When the cesium rhodium sulfide CsRhS2 (#71) is calculated with DFT (r2SCAN), the enthalpy of formation is -0.83 eV/atom.